Computed values

formula, space group, system, functional, remark, result
cubic Ge1 In1, No. 216, -, rSCAN, -, DOS within ~0.2 eV of E_F 0.659 states/eV per atom; average band velocity magnitude at E_F 7.160 10⁵ m/s
trigonal Ca1 Cu2 Mg1 Sb2, No. 164, -, PBEsol+D3(BJ), -, DOS within ~0.2 eV of E_F 0.106 states/eV per atom
RuCo3, P4/mmm, on the lattice of MnCo3, vdW-DF2, -, DOS within ~0.2 eV of E_F 1.675 states/eV per atom; spin polarisation near the Fermi level -42.14 %; largest atomic spin magnetic moment 1.697 μ_B
tetragonal Al2 Ba1 O6 Sn1, No. 123, -, BEEF-vdW, -, DOS within ~0.2 eV of E_F 0.297 states/eV per atom
trigonal In2 Pd4 Zr3, No. 164, -, r2SCAN+SOC, -, DOS within ~0.2 eV of E_F 0.501 states/eV per atom
orthorhombic Au1 Bi1 O1 S1, No. 67, -, LDA, -, DOS within ~0.2 eV of E_F 0.043 states/eV per atom
hexagonal Ca3 Ga3 Ge2 Pd1, No. 189, -, vdW-DF-cx, -, DOS within ~0.2 eV of E_F 0.316 states/eV per atom
tetragonal Al2 Co3, No. 123, ε_biax = +1% in the (001) plane, PBEsol, -, DOS within ~0.2 eV of E_F 0.733 states/eV per atom; spin polarisation near the Fermi level -34.95 %; largest atomic spin magnetic moment 1.776 μ_B; magnetocrystalline anisotropy energy (positive for an easy axis) -0.011 meV/atom; magnetocrystalline anisotropy constant K (K > 0 for an easy axis) -0.161 MJ/m³; element-resolved orbital moment for the most magnetic element 0.028 μ_B
trigonal Co1 Ir1 Ru1, No. 156, at p = 8 GPa, PBEsol, -, DOS within ~0.2 eV of E_F 1.049 states/eV per atom; spin polarisation near the Fermi level 2.24 %; largest atomic spin magnetic moment 1.438 μ_B; element-resolved orbital moment for the most magnetic element 0.079 μ_B
trigonal Al2 Cd2 O4 Se1, No. 164, -, PBEsol+D3(BJ), -, DOS within ~0.2 eV of E_F 0.090 states/eV per atom
InAl2, P-3m1, -, vdW-DF-cx, -, DOS within ~0.2 eV of E_F 0.425 states/eV per atom; average band velocity magnitude at E_F 13.00 10⁵ m/s
Cr3Si-type V3Ge, -, +1.5% [110] uniaxial strain, HSE06, -, DOS within ~0.2 eV of E_F 0.911 states/eV per atom
orthorhombic Ca2 La1 Pb3 Pd1 Pt2, No. 38, -, LDA, -, DOS within ~0.2 eV of E_F 0.561 states/eV per atom
Cr3B4, Immm, at 12 GPa, LDA, -, DOS within ~0.2 eV of E_F 0.618 states/eV per atom
trigonal Hf1 Mo1 S6 Sn1, No. 156, at p = 2 GPa, rVV10, -, DOS within ~0.2 eV of E_F 0.228 states/eV per atom
LuYTl6, P4/mmm, -, LAK, -, DOS within ~0.2 eV of E_F 0.443 states/eV per atom
orthorhombic Rh1 Ru5, No. 65, -, PBEsol, -, DOS within ~0.2 eV of E_F 1.022 states/eV per atom; G_VRH 212.2 GPa; aggregate Young's modulus Y (VRH) 525.6 GPa; Hill-averaged Poisson ratio 0.238; polycrystalline longitudinal sound velocity 7.009 km/s; v_t (polycrystal) 4.108 km/s
orthorhombic Au1 Hg1 S1, No. 63, -, r2SCAN, -, DOS within ~0.2 eV of E_F 0.522 states/eV per atom
orthorhombic Pb2 Y1, No. 63, -, r2SCAN, -, DOS within ~0.2 eV of E_F 0.463 states/eV per atom
tetragonal Au1 Os1 Sc2, No. 123, -, LDA, -, DOS within ~0.2 eV of E_F 0.467 states/eV per atom; average band velocity magnitude at E_F 5.791 10⁵ m/s
tetragonal La2 Mg2 N1 Sb2, No. 139, -, PBEsol, -, DOS within ~0.2 eV of E_F 0.348 states/eV per atom; G_VRH 39.92 GPa; aggregate Young's modulus Y (VRH) 99.64 GPa; single-crystal elastic constant C11 114.9 GPa; single-crystal elastic constant C12 60.84 GPa; single-crystal elastic constant C13 24.70 GPa
cubic Au2 Cu1 In1, No. 225, -, PBEsol, -, DOS within ~0.2 eV of E_F 0.263 states/eV per atom; average band velocity magnitude at E_F 13.31 10⁵ m/s; relative total energy (Pmmn phase taken as zero) 25.91 meV/atom
Fe3GaZn2, P4/mmm, -, LDA, doubtful: it relaxed to a cell whose proportions differ from the given one's by over 8%, DOS within ~0.2 eV of E_F 0.986 states/eV per atom; spin polarisation near the Fermi level -74.17 %; G_VRH 66.33 GPa; aggregate Young's modulus Y (VRH) 178.9 GPa; single-crystal elastic constant C11 219.6 GPa; single-crystal elastic constant C12 184.5 GPa
tetragonal Al1 Sc2 Zn1, No. 123, -, HSE06, -, DOS within ~0.2 eV of E_F 0.391 states/eV per atom; average band velocity magnitude at E_F 4.517 10⁵ m/s; G_VRH 53.15 GPa; aggregate Young's modulus Y (VRH) 130.7 GPa; Hill-averaged Poisson ratio 0.230; polycrystalline longitudinal sound velocity 6.169 km/s